First-principles data

1. indium phosphide (InP) [F-43m], C_In substitutional defect at a 90° Shockley partial with P core, Burgers vector 1/6⟨112⟩, line along ⟨110⟩, glide plane (111), core structure: glide set, with the double-period reconstruction, one defect per 16.7 Å of line: DFT-r2SCAN (remark: this method missed its lab check in Si) defect–dislocation binding energy at midgap E_F, q = 0 at the core and q = +1 in the bulk, positive for attraction 0.95 eV, E_b to the dislocation (q = +1, E_b > 0 attractive) 0.62 eV, E_b to the dislocation (q = 0, E_b > 0 attractive) 1.16 eV, E_b to the dislocation (q = -1, E_b > 0 attractive) 1.67 eV
2. silicon (Si) [Fd-3m], 90° Shockley partial dislocation with an Hf interstitial, Burgers vector 1/6⟨112⟩, line along ⟨110⟩, glide plane (111), core structure: glide set, with the double-period reconstruction, one defect per 15.4 Å of line: HSE06 on r2SCAN geometries (remark: the same calculation in r2SCAN missed its lab check) segregation energy to the dislocation with E_F at VBM + 0.09 eV, sign chosen so that positive means attraction 0.99 eV, segregation energy to the dislocation with E_F at VBM + 0.97 eV, sign chosen so that positive means attraction 1.25 eV
3. gold (Au) [Fm-3m], Y_Au at the 60° 1/2⟨110⟩ dislocation, Burgers vector 1/2⟨110⟩, line along ⟨110⟩, glide plane (111), one defect per 8.7 Å of line: RPBE on PBEsol geometries (remark: the same calculation in r2SCAN missed its lab check in other metals) E_b to the dislocation, positive if attractive 0.23 eV
4. aluminum nitride (AlN) [P63mc], P substituting for N at a c-type threading screw dislocation (TSD), Burgers vector [0001], line along [0001], lowest core structure found, one defect per 10.0 Å of line: DFT-r2SCAN (remark: this method missed its lab check in Si; the core shifts or is rebuilt, so it depends on the defects' spacing) E_b to the dislocation (q = 0, E_b > 0 attractive) 4.43 eV, E_b to the dislocation (q = +1, E_b > 0 attractive) 5.29 eV
5. SiC [F-43m], interstitial B at the C core of the 90° Shockley partial, Burgers vector 1/6⟨112⟩, line along ⟨110⟩, glide plane (111), core structure: glide set, with the double-period reconstruction, one defect per 12.3 Å of line: HSE06 on r2SCAN geometries (remark: the same calculation in r2SCAN missed its lab check in Si) segregation energy to the dislocation with E_F at VBM + 0.55 eV, sign chosen so that positive means attraction 3.08 eV, segregation energy to the dislocation with E_F at VBM + 2.23 eV, sign chosen so that positive means attraction 6.11 eV
6. platinum (Pt) [Fm-3m], Ga_Pt at the 60° 1/2⟨110⟩ dislocation, Burgers vector 1/2⟨110⟩, line along ⟨110⟩, glide plane (111), one defect per 8.3 Å of line: RPBE on PBEsol geometries (remark: the same calculation in r2SCAN missed its lab check in other metals) E_b to the dislocation, positive if attractive 0.17 eV
7. boron arsenide (BAs) [F-43m], interstitial Li at the core of the 30° Shockley partial dislocation with As core atoms, Burgers vector 1/6⟨112⟩, line along ⟨110⟩, glide plane (111), core structure: glide set, with its core atoms paired along the line, one defect per 13.5 Å of line: DFT-r2SCAN (remark: this method missed its lab check in Si; the core shifts or is rebuilt, so it depends on the defects' spacing; includes the potential of a charged line, which depends on the cell) E_b to the dislocation (q = +1, E_b > 0 attractive) 0.22 eV
8. carbon (C) [Fd-3m], tungsten replacing carbon at the Shockley partial of 90° character, Burgers vector 1/6⟨112⟩, line along ⟨110⟩, glide plane (111), core structure: glide set, with the double-period reconstruction, one defect per 10.1 Å of line: HSE06 on r2SCAN geometries (remark: the same calculation in r2SCAN missed its lab check in Si) segregation energy to the dislocation with E_F at VBM + 0.01 eV, sign chosen so that positive means attraction 4.94 eV, segregation energy to the dislocation with E_F at VBM + 4.81 eV, sign chosen so that positive means attraction 7.06 eV
9. GaAs [F-43m], interstitial Li at the Ga core of the 30° Shockley partial, Burgers vector 1/6⟨112⟩, line along ⟨110⟩, glide plane (111), core structure: glide set, with its core atoms paired along the line, one defect per 16.0 Å of line: dielectric-dependent r2SCAN hybrid on r2SCAN geometries (remark: the same calculation in r2SCAN missed its lab check in Si; includes the potential of a charged line, which depends on the cell) E_b to the dislocation (q = +1, E_b > 0 attractive) 0.71 eV
10. germanium (Ge) [Fd-3m], boron replacing germanium at the Shockley partial of 90° character, Burgers vector 1/6⟨112⟩, line along ⟨110⟩, glide plane (111), core structure: glide set, with the single-period reconstruction, one defect per 16.1 Å of line: dielectric-dependent r2SCAN hybrid on r2SCAN geometries (remark: the same calculation in r2SCAN missed its lab check in Si; an electronic state is unsure) E_b to the dislocation (q = -1, E_b > 0 attractive) 0.41 eV
11. zinc oxide (ZnO) [P63mc], interstitial sodium at an a-type threading edge dislocation (TED), Burgers vector 1/3⟨11-20⟩, line along [0001], glide plane (1-100), core structure: 8 ring, one defect per 10.4 Å of line: DFT-r2SCAN (remark: this method missed its lab check in Si; the core shifts or is rebuilt, so it depends on the defects' spacing) segregation energy to the dislocation with E_F at VBM + 0.18 eV, sign chosen so that positive means attraction 1.49 eV, segregation energy to the dislocation with E_F at VBM + 1.19 eV, sign chosen so that positive means attraction 1.49 eV
12. palladium (Pd) [Fm-3m], substitutional Ge on the Pd site at the 1/2⟨110⟩ edge dislocation, Burgers vector 1/2⟨110⟩, line along ⟨112⟩, glide plane (111), one defect per 9.5 Å of line: RPBE on PBEsol geometries (remark: the same calculation in r2SCAN missed its lab check in other metals) E_b to the dislocation, positive if attractive 0.30 eV
13. Nb [Im-3m], Sc on Nb's site at the 1/2⟨111⟩ edge dislocation, Burgers vector 1/2⟨111⟩, line along ⟨112⟩, glide plane (110), one defect per 8.0 Å of line: r2SCAN on PBEsol geometries (remark: this method missed its lab check in other metals) E_b to the dislocation, positive if attractive 0.63 eV
14. gallium nitride (GaN) [P63mc], interstitial beryllium at an a-type threading edge dislocation (TED), Burgers vector 1/3⟨11-20⟩, line along [0001], glide plane (1-100), core structure: 5/7 ring, one defect per 10.4 Å of line: DFT-r2SCAN (remark: this method missed its lab check in Si) defect–dislocation binding energy (>0 attractive), Fermi level 51% up the band gap, core charge 0, bulk charge +2 4.18 eV
15. GaSb [F-43m], Be on Ga's site at the Sb core of the 90° Shockley partial, Burgers vector 1/6⟨112⟩, line along ⟨110⟩, glide plane (111), core structure: glide set, with the double-period reconstruction, one defect per 17.3 Å of line: DFT-r2SCAN (remark: this method missed its lab check in Si; includes the potential of a charged line, which depends on the cell) E_b to the dislocation (q = -1, E_b > 0 attractive) 0.31 eV
16. cobalt (Co) [P63/mmc], substitutional Au solute on the Co site at the core of a basal-slip ⟨a⟩ edge dislocation, Burgers vector 1/3⟨11-20⟩, line along ⟨1-100⟩, glide plane (0001), one defect per 8.7 Å of line: RPBE (remark: the same calculation in r2SCAN missed its lab check in other metals) E_b to the dislocation, positive if attractive 0.46 eV
17. zinc selenide (ZnSe) [F-43m], interstitial Cu at the core of the 30° Shockley partial dislocation with Se core atoms, Burgers vector 1/6⟨112⟩, line along ⟨110⟩, glide plane (111), lowest core structure found, one defect per 16.0 Å of line: DFT-r2SCAN (remark: this method missed its lab check in Si; includes the potential of a charged line, which depends on the cell) E_b to the dislocation (q = +1, E_b > 0 attractive) 1.57 eV
18. AlAs [F-43m], Mg on Al's site at the Al core of the 90° Shockley partial, Burgers vector 1/6⟨112⟩, line along ⟨110⟩, glide plane (111), core structure: glide set, with the double-period reconstruction, one defect per 16.1 Å of line: dielectric-dependent r2SCAN hybrid on r2SCAN geometries (remark: the same calculation in r2SCAN missed its lab check in Si; includes the potential of a charged line, which depends on the cell) defect–dislocation binding energy at midgap E_F, q = +1 at the core and q = -1 in the bulk, positive for attraction 0.74 eV
19. zinc telluride (ZnTe) [F-43m], sodium on the zinc site at the undissociated screw dislocation, Burgers vector 1/2⟨110⟩, line along ⟨110⟩, lowest core structure found, one defect per 17.3 Å of line: HSE06 on r2SCAN geometries (remark: the same calculation in r2SCAN missed its lab check in Si) E_b to the dislocation (q = -1, E_b > 0 attractive) 0.87 eV
20. aluminum phosphide (AlP) [F-43m], Cu_Al substitutional defect at a 30° Shockley partial with P core, Burgers vector 1/6⟨112⟩, line along ⟨110⟩, glide plane (111), core structure: glide set, with its core atoms paired along the line, one defect per 15.5 Å of line: DFT-r2SCAN (remark: this method missed its lab check in Si; includes the potential of a charged line, which depends on the cell) segregation energy to the dislocation with E_F at VBM + 1.04 eV, sign chosen so that positive means attraction 0.95 eV, segregation energy to the dislocation with E_F at VBM + 1.38 eV, sign chosen so that positive means attraction 0.77 eV
21. GaP [F-43m], interstitial Li at the P core of the 90° Shockley partial, Burgers vector 1/6⟨112⟩, line along ⟨110⟩, glide plane (111), core structure: glide set, with the double-period reconstruction, one defect per 15.4 Å of line: HSE06 on r2SCAN geometries (remark: the same calculation in r2SCAN missed its lab check in Si; includes the potential of a charged line, which depends on the cell) segregation energy to the dislocation with E_F at VBM + 0.52 eV, sign chosen so that positive means attraction -0.07 eV, segregation energy to the dislocation with E_F at VBM + 1.48 eV, sign chosen so that positive means attraction 1.36 eV
22. cadmium telluride (CdTe) [F-43m], interstitial H at the core of the 30° Shockley partial dislocation with Cd core atoms, Burgers vector 1/6⟨112⟩, line along ⟨110⟩, glide plane (111), core structure: glide set, unreconstructed, one defect per 18.5 Å of line: DFT-r2SCAN (remark: this method missed its lab check in Si; includes the potential of a charged line, which depends on the cell) defect–dislocation binding energy at midgap E_F, q = -1 at the core and q = +1 in the bulk, positive for attraction 0.82 eV, E_b to the dislocation (q = +1, E_b > 0 attractive) -0.06 eV, E_b to the dislocation (q = -1, E_b > 0 attractive) 1.68 eV
23. AlSb [F-43m], Sb on Al's site at the Sb core of the 90° Shockley partial, Burgers vector 1/6⟨112⟩, line along ⟨110⟩, glide plane (111), core structure: glide set, with the double-period reconstruction, one defect per 17.5 Å of line: DFT-r2SCAN (remark: this method missed its lab check in Si) E_b to the dislocation (q = 0, E_b > 0 attractive) 0.97 eV
24. tantalum (Ta) [Im-3m], N_i at the pure edge dislocation, b = (1/2)⟨111⟩,, Burgers vector 1/2⟨111⟩, line along ⟨112⟩, glide plane (110), one defect per 8.0 Å of line: DFT-PBEsol (remark: the same calculation in r2SCAN missed its lab check) E_b to the dislocation, positive if attractive 0.36 eV